DFT results

interstitial molecular O2 in amorphous indium gallium oxide (In:Ga = 1:1), mean for sites next to voids, Fermi energy at the conduction band edge, with respect to gaseous O2 by DD-PBE0 (remark: a learned potential made the glass; not checked against measurements, and a related check on crystals missed; without dispersion) -> E_form, charge state 0 1.23 eV, E_form, charge state -1 0.16 eV, E_form, charge state -2 -0.73 eV
V_O near the Al2O3/4H-SiC(0001) interface, 5.9 Å into the amorphous Al2O3 from interface 1, the Si face, (0001), of 4H-SiC against Al2O3, at a site bonded to 3 Al, Fermi level at the VBM of 4H-SiC, against O2 molecules by HSE (remark: one site in one model; includes a wider rearrangement of the stack; not converged with the cell's size; a lower structure may be missing; not checked against measurements) -> E_form(q = +2) 1.94 eV
SiI3/TiSi(210) (Si termination, lattice parameters b < c < a) by r2SCAN+rVV10//rev-vdW-DF2 (remark: the same calculation in rev-vdW-DF2 missed its lab check; an adsorbate has partly split; some starts fell apart, so it may be short-lived) -> ΔE_form with HI, SiH4 and H2 gases as the energy reference -4.08 eV
N_O in amorphous In-Ga-Zn-O (In:Ga:Zn = 10:1:1), O site with d(O–Zn) = 2.03 Å and d(O–In) = 2.13, 2.16, 2.37 Å in the defect-free cell, ε_F at CBM, μ = ½E(N2) and ½E(O2) by DD-PBE0 (remark: a learned potential made the glass; not checked against measurements, and a related check on crystals missed; one site in one model; includes a lasting rearrangement of the glass) -> E_form, charge state +1 5.10 eV
[AlI(N(CH3)2)3] adsorbed on Al3Ti(110) terminated by a layer of Al atoms by RPBE//rev-vdW-DF2 (remark: the same calculation in rev-vdW-DF2 missed its lab check) -> ΔE_f (vs. Al(s), CH4(g), NH3(g), HI(g), H2(g)) 4.93 eV
vacant Si site near the boundary between Si3N4 and a Si(001) substrate, 1.1 Å into the Si from interface 2, at a site bonded to 2 N + 2 Si, Fermi level at the VBM of Si, against Si by r²SCAN (remark: one site in one model; includes a wider rearrangement of the stack; not checked against measurements) -> E_form(q = +2) 1.96 eV, E_form(q = 0) 2.85 eV, E_form(q = -1) 3.06 eV, E_form(q = -2) 3.68 eV
CHNH2 adsorbate on Ni-terminated δ-Ni2Si(100) (lattice axes b < a < c) by RPBE//rev-vdW-DF2 (remark: the same calculation in rev-vdW-DF2 missed its lab check) -> ΔE_form with CH4, NH3 and H2 gases as the energy reference 1.87 eV
N_O in amorphous In-Ga-Zn-O (In:Ga:Zn = 5:1:6), for E_F at the conduction band minimum and ½N2 and ½O2 reservoirs, at the oxygen site formerly bound to zinc at 2.02 and 2.03 Å and indium at 2.17 and 2.19 Å by HISS (remark: a learned potential made the glass; not checked against measurements, and a related check on crystals missed; one site in one model) -> E_form, charge state +1 5.73 eV, E_form, charge state -1 4.20 eV
interstitial H atom in the vicinity of the a-Al2O3/a-In3GaZn2O8 interface, z = 2.1 Å into a-In3GaZn2O8 (z = 0 at interface 1), nearest bonded atoms 1 O at q = +1, 1 In and 1 Zn at q = -1, ε_F = ε_VBM of a-In3GaZn2O8, μ set by molecular H2 by HISS (remark: one site in one model; includes a wider rearrangement of the stack; not checked against measurements) -> E_form(q = +1) -3.84 eV
interstitial F in amorphous Ga-Zn oxide (Ga:Zn = 2:1), at a site where it rests at charge -1 as a fluoride ion, with F bonded to Ga at 1.98 Å, Ga at 2.04 Å, Fermi level at the conduction band minimum, against ½F2 by DD-PBE0 (remark: a learned potential made the glass; not checked against measurements; one site in one model) -> E_form, charge state -1 -3.90 eV
Mo(111) with adsorbed Al(CH3)3Br by optB88-vdW//rev-vdW-DF2 (remark: the same calculation in rev-vdW-DF2 missed its lab check; some starts fell apart, so it may be short-lived) -> formation energy ΔE_f with respect to solid aluminum and gaseous HBr, CH4 and H2 -1.72 eV
CCHC(C)CHCHCC adsorbed on Ru(0001) by RPBE//rev-vdW-DF2 (remark: the same calculation in rev-vdW-DF2 missed its lab check) -> energy of formation from CH4(g) and H2(g) 11.11 eV
AlCpI adsorbed on Al-terminated Al3Ta(110) by rev-vdW-DF2 (remark: this method missed its lab check) -> formation energy ΔE_f with respect to solid aluminum and gaseous CH4, HI and H2 3.33 eV
F_O in amorphous In-Zn oxide (In:Zn = 2:1), O site with d(O–Zn) = 2.09 Å and d(O–In) = 2.15, 2.17, 2.21 Å in the defect-free cell, ε_F at CBM, μ = ½E(F2) and ½E(O2) by HISS (remark: a learned potential made the glass; not checked against measurements; one site in one model) -> E_form, charge state +1 -1.24 eV
interstitial fluorine in amorphous indium gallium zinc oxide (In:Ga:Zn = 2:3:1), site occupied as fluoride at defect charge -1, F bound 1.99 Å from Zn and 2.22 Å from In, electron chemical potential at the CBM, ½F2 reference state by r²SCAN (remark: a learned potential made the glass; not checked against measurements; one site in one model) -> E_form, charge state -1 -3.08 eV
Cl on O's site in amorphous Ga2O3, mean over 4 sites with 1 Ga around the defect's anion, Fermi level at the conduction band minimum, against ½Cl2 and ½O2 by HSE (remark: a learned potential made the glass; not checked against measurements) -> E_form, charge state -1 3.21 eV